{"compound": "Co(CH2CHCH2)(CO)3/SiHCl3/H2 thermal ALD of CoSi2 (dosed in that order) on Si-terminated CoSi2(111)", "system": "doses: 10 Pa for 2 s then 100 Pa for 10 s then 100 Pa for 10 s, with 5 s purges", "method": "a mean-field microkinetic model on r2SCAN+rVV10//rev-vdW-DF2 (worse than guessing on published processes)", "remark": "this model missed its lab check; growth from the precursor alone may be false; the model has no sink for the precursor's carbon, so any that stays limits growth; saturation is unsure, as dense layers rebuild the surface; unlimited, CVD-like growth from an endless supply of gas, off the film's composition, with solid C favoured", "net Co loading per cycle at T = 400 °C [atoms/nm²]": 6.9, "net Si loading per cycle at T = 400 °C [atoms/nm²]": 2.8}